Calculated properties

At the r2SCAN level, monoclinic Au2CuSn4 [#12] (+4.5% biaxial strain parallel to (010)) shows a relative change in the (010) interplanar spacing of -5.076 %.
According to HSE06, orthorhombic ordered In0.6Ga0.4P0.4As0.6 [#44] (-2.4% biaxial strain parallel to (010)) has a relative change in the (010) interplanar spacing of 1.571 %.
According to r2SCAN+D3(BJ), orthorhombic argentic fluoride [#71] (+4.5% biaxial strain parallel to (010)) has a relative change in the (010) interplanar spacing of -6.748 %.